chalcopyrite silver indium selenide (I-42d); an optimally tuned hybrid with spin-orbit coupling; calculated band gap: 1.15 eV; vs experiment: band gap 1.2 eV (chalcopyrite, direct)
Tl2CuTaTe4 (C2/c); DD-r²SCANH with spin-orbit coupling; calculated band gap: 1.32 eV
boron suboxide (B6O) (R-3m); HSE06; calculated band gap: 2.80 eV
Hg3Zn3Se4S2 (P-421m); DD-r²SCANH with spin-orbit coupling; calculated band gap: 1.56 eV